Within DFT-r2SCAN, BaAg₅Cd intermetallic (space group I4̄m2) is found to have a L* of 89, a CIE 1976 a* coordinate of -2, a b* (CIELAB color) of 11 and a CIELAB chroma of 12. Ca₂Ag₃ intermetallic (space group R3̄m) was studied in DFT-r2SCAN, where its L* equals 88, its CIE 1976 a* coordinate equals 1, its b* (CIELAB color) equals 5 and its CIELAB chroma equals 5. Within DFT-r2SCAN, MgHf3Ru4 (space group P4/mmm) is found to have a L* of 74, a CIE 1976 a* coordinate of 2, a b* (CIELAB color) of 3 and a CIELAB chroma of 3. Within DFT-r2SCAN, SrLaAuGe (strontium lanthanum gold germanide) (space group F4̄3m) is found to have a L* of 81, a CIE 1976 a* coordinate of -5, a b* (CIELAB color) of -2 and a CIELAB chroma of 6. Within DFT-r2SCAN, Mo₃B₂ (molybdenum boride) (space group Immm) is found to have a L* of 79, a CIE 1976 a* coordinate of 1, a b* (CIELAB color) of 2 and a CIELAB chroma of 2. CaIrGa3 (space group I4mm) was studied in DFT-r2SCAN, where its L* equals 86, its CIE 1976 a* coordinate equals -3, its b* (CIELAB color) equals 12 and its CIELAB chroma equals 13. Within DFT-r2SCAN, Sc2Ni12P7 (space group P-6) is found to have a L* of 74, a CIE 1976 a* coordinate of -1, a b* (CIELAB color) of 6 and a CIELAB chroma of 6. NbMo₄Cr intermetallic (space group P4/mmm) was studied in DFT-r2SCAN, where its L* equals 82, its CIE 1976 a* coordinate equals 0.00, its b* (CIELAB color) equals 3 and its CIELAB chroma equals 3. VW₈ intermetallic (space group I4/mmm) was studied in DFT-r2SCAN, where its L* equals 79, its CIE 1976 a* coordinate equals 2, its b* (CIELAB color) equals 3 and its CIELAB chroma equals 4. CuAuIn2Se4 (space group I-42m) was studied in r2SCAN+rVV10, where its L* equals 58, its CIE 1976 a* coordinate equals 2, its b* (CIELAB color) equals -3 and its CIELAB chroma equals 4. Within DFT-r2SCAN, Ba₂PaZrO₆ (barium protactinium zirconium oxide) (space group P4/mmm) is found to have a L* of 40, a CIE 1976 a* coordinate of -1, a b* (CIELAB color) of -3 and a CIELAB chroma of 3. Y₃CuZn₃ intermetallic (space group C2/m) was studied in DFT-r2SCAN, where its L* equals 80, its CIE 1976 a* coordinate equals 0.00, its b* (CIELAB color) equals 10 and its CIELAB chroma equals 10. FePd₂ intermetallic (space group I4/mmm) was studied in DFT-r2SCAN, where its L* equals 82, its CIE 1976 a* coordinate equals -1, its b* (CIELAB color) equals 0.00 and its CIELAB chroma equals 1. Pd₅SbSe₂ (space group I4/mmm) was studied in r2SCAN+rVV10, where its L* equals 81, its CIE 1976 a* coordinate equals -3, its b* (CIELAB color) equals 2 and its CIELAB chroma equals 4. LaAg₆Sn₆ intermetallic (space group Immm) was studied in DFT-r2SCAN, where its L* equals 85, its CIE 1976 a* coordinate equals 1, its b* (CIELAB color) equals 2 and its CIELAB chroma equals 2. Co₃CuAl₄ intermetallic (space group P4/mmm) was studied in DFT-r2SCAN, where its L* equals 74, its CIE 1976 a* coordinate equals 2, its b* (CIELAB color) equals 7 and its CIELAB chroma equals 7. V₂Ru₅As (vanadium ruthenium arsenide) (space group Pbam) was studied in DFT-r2SCAN, where its L* equals 85, its CIE 1976 a* coordinate equals 0.00, its b* (CIELAB color) equals -1 and its CIELAB chroma equals 1. TaNbGe4 (space group C2/m) was studied in DFT-r2SCAN, where its L* equals 78, its CIE 1976 a* coordinate equals 0.00, its b* (CIELAB color) equals -3 and its CIELAB chroma equals 3. Ba₄Cu₃Au intermetallic (space group Pmm2) was studied in DFT-r2SCAN, where its L* equals 78, its CIE 1976 a* coordinate equals 0.00, its b* (CIELAB color) equals 12 and its CIELAB chroma equals 12. Within DFT-r2SCAN, NbCoSi (niobium cobalt silicide) (space group Pnma) is found to have a L* of 79, a CIE 1976 a* coordinate of 0.00, a b* (CIELAB color) of 2 and a CIELAB chroma of 2. Sr2Pd4AgSb3 (space group P-4m2) was studied in DFT-r2SCAN, where its L* equals 75, its CIE 1976 a* coordinate equals 4, its b* (CIELAB color) equals 10 and its CIELAB chroma equals 11. Within DFT-r2SCAN, VW₅Al₂ intermetallic (space group P4̄m2) is found to have a L* of 80, a CIE 1976 a* coordinate of -1, a b* (CIELAB color) of 1 and a CIELAB chroma of 1. Within DFT-r2SCAN, Zr6RuN4 (space group Cmcm) is found to have a L* of 79, a CIE 1976 a* coordinate of 0.00, a b* (CIELAB color) of 11 and a CIELAB chroma of 11. Ca3NiPt8 (space group R-3m) was studied in DFT-r2SCAN, where its L* equals 83, its CIE 1976 a* coordinate equals -1, its b* (CIELAB color) equals 8 and its CIELAB chroma equals 8. BaCaAu₂In intermetallic (space group I4̄m2) was studied in DFT-r2SCAN, where its L* equals 79, its CIE 1976 a* coordinate equals 6, its b* (CIELAB color) equals 4 and its CIELAB chroma equals 7. La₂Pd₄Sn₃Sb (lanthanum palladium tin antimonide) (space group P4̄m2) was studied in DFT-r2SCAN, where its L* equals 76, its CIE 1976 a* coordinate equals 0.00, its b* (CIELAB color) equals 18 and its CIELAB chroma equals 18. Within DFT-r2SCAN, Rh2SbTe3 (space group Pm) is found to have a L* of 75, a CIE 1976 a* coordinate of -1, a b* (CIELAB color) of -3 and a CIELAB chroma of 4. Within DFT-r2SCAN, RhPd3Pt4 (space group I4/mmm) is found to have a L* of 90, a CIE 1976 a* coordinate of 0.00, a b* (CIELAB color) of 4 and a CIELAB chroma of 4. MgZrPd₆ intermetallic (space group P4/mmm) was studied in DFT-r2SCAN, where its L* equals 83, its CIE 1976 a* coordinate equals -4, its b* (CIELAB color) equals -3 and its CIELAB chroma equals 4. Within r2SCAN+rVV10, Y₈Ge₃AsTe₄ (space group R3̄m) is found to have a L* of 67, a CIE 1976 a* coordinate of 2, a b* (CIELAB color) of 4 and a CIELAB chroma of 4. Within DFT-r2SCAN, Y₃MgPd₈ intermetallic (space group R3m) is found to have a L* of 81, a CIE 1976 a* coordinate of -3, a b* (CIELAB color) of 4 and a CIELAB chroma of 5. YScAuIn intermetallic (space group F4̄3m) was studied in DFT-r2SCAN, where its L* equals 71, its CIE 1976 a* coordinate equals 1, its b* (CIELAB color) equals -2 and its CIELAB chroma equals 2.